LDA run on LiScTe2 in P-3m1 (remark: doubtful: it includes the strain energy of another functional's geometry) finished: ΔE_f = -1.22 eV per atom
r2SCAN+rVV10 run on GaMgNi2 in P63/mmc finished: ΔE_f = -0.26 eV per atom
r2SCAN+D3(BJ) run on Ag2RaSiS4 in I-42m finished: ΔE_f = -1.11 eV per atom
HSE06 run on MgRb2SiTe4 in I-42m finished: ΔE_f = -0.84 eV per atom
WC run on CaCdO2 in P3121 finished: ΔE_f = -2.02 eV per atom
PBEsol run on LuFeO3 in R-3c (remark: doubtful) finished: ΔE_f = -2.36 eV per atom
MS1 run on AgAlLaY in F-43m finished: ΔE_f = -0.36 eV per atom
RPA@r2SCAN run on BSF in Amm2 finished: ΔE_f = -1.56 eV per atom
HSE06 run on BaLaNb2O6 in P4/mmm finished: ΔE_f = -2.84 eV per atom
PBEsol run on AlAsIn2P3Sb in Pm finished: ΔE_f = -0.09 eV per atom
LDA run on GeSc2Se in R-3m finished: ΔE_f = -1.37 eV per atom
HSE06 run on Au2BaMgZn2 in P-3m1 (remark: doubtful: it includes the strain energy of another functional's geometry) finished: ΔE_f = -0.50 eV per atom
r²SCAN run on HIOSr in P63mc finished: ΔE_f = -2.08 eV per atom
LDA run on In3O6Sc in R-3 finished: ΔE_f = -2.40 eV per atom
PBEsol run on YFeAl2 in Cmcm finished: ΔE_f = -0.37 eV per atom
LDA run on ordered GaP0.8Sb0.2 in Imm2 finished: ΔE_f = -0.34 eV per atom